DFT results

r²SCAN, harmonic gives rhombohedral LaAlF6 (R-3m, #166) a lowest optical phonon frequency ω_opt(Γ) in r2SCAN (< 0 if imaginary) of -50 1/cm, a highest zone-centre mode frequency from r²SCAN, neglecting LO–TO splitting of 619 1/cm, a lowest wavenumber of the cell-doubling phonons calculated with r2SCAN (negative if imaginary) of 79 1/cm, a frequency of the most unstable phonon mode from r2SCAN (negative, or 0 if all modes are stable) of -50 1/cm and a maximum phonon wavenumber at the r2SCAN level of 717 1/cm.
r²SCAN, harmonic predicts that orthorhombic ZrSn2O6 (Cmmm, #65) has a lowest optical phonon frequency ω_opt(Γ) in r2SCAN (< 0 if imaginary) of 63 1/cm, a highest zone-centre mode frequency from r²SCAN, neglecting LO–TO splitting of 797 1/cm, a lowest wavenumber of the cell-doubling phonons calculated with r2SCAN (negative if imaginary) of 38 1/cm, a frequency of the most unstable phonon mode from r2SCAN (negative, or 0 if all modes are stable) of 0 1/cm, a maximum phonon wavenumber at the r2SCAN level of 798 1/cm and an average phonon frequency ⟨ω⟩ calculated with r2SCAN of 373 1/cm.
r²SCAN, harmonic predicts that tetragonal SrCu9Au4 (I4/mcm, #140) has a lowest optical phonon frequency ω_opt(Γ) in r2SCAN (< 0 if imaginary) of 58 1/cm, a highest zone-centre mode frequency from r²SCAN, neglecting LO–TO splitting of 258 1/cm, a lowest wavenumber of the cell-doubling phonons calculated with r2SCAN (negative if imaginary) of 38 1/cm, a frequency of the most unstable phonon mode from r2SCAN (negative, or 0 if all modes are stable) of 0 1/cm, a maximum phonon wavenumber at the r2SCAN level of 258 1/cm and an average phonon frequency ⟨ω⟩ calculated with r2SCAN of 134 1/cm.
r²SCAN+rVV10, harmonic gives InAl4N5 (Cmc21) a lowest optical phonon frequency ω_opt(Γ) in r2SCAN (< 0 if imaginary) of 138 1/cm, a highest zone-centre mode frequency from r²SCAN, neglecting LO–TO splitting of 801 1/cm, a lowest wavenumber of the cell-doubling phonons calculated with r2SCAN (negative if imaginary) of 82 1/cm, a frequency of the most unstable phonon mode from r2SCAN (negative, or 0 if all modes are stable) of 0 1/cm, a maximum phonon wavenumber at the r2SCAN level of 873 1/cm and an average phonon frequency ⟨ω⟩ calculated with r2SCAN of 491 1/cm.
r²SCAN, harmonic gives orthorhombic BaTb2PdO5 (Pnma, #62) (element: Ba) a lowest optical phonon frequency ω_opt(Γ) in r2SCAN (< 0 if imaginary) of 44 1/cm, a highest zone-centre mode frequency from r²SCAN, neglecting LO–TO splitting of 652 1/cm, a lowest wavenumber of the cell-doubling phonons calculated with r2SCAN (negative if imaginary) of 34 1/cm, a frequency of the most unstable phonon mode from r2SCAN (negative, or 0 if all modes are stable) of 0 1/cm, a maximum phonon wavenumber at the r2SCAN level of 661 1/cm and an average phonon frequency ⟨ω⟩ calculated with r2SCAN of 278 1/cm.
r²SCAN, harmonic predicts that orthorhombic Cs3KHf2O6 (Ama2, #40) has a lowest optical phonon frequency ω_opt(Γ) in r2SCAN (< 0 if imaginary) of 26 1/cm, a highest zone-centre mode frequency from r²SCAN, neglecting LO–TO splitting of 712 1/cm, a lowest wavenumber of the cell-doubling phonons calculated with r2SCAN (negative if imaginary) of 17 1/cm, a frequency of the most unstable phonon mode from r2SCAN (negative, or 0 if all modes are stable) of 0 1/cm, a maximum phonon wavenumber at the r2SCAN level of 734 1/cm and an average phonon frequency ⟨ω⟩ calculated with r2SCAN of 243 1/cm.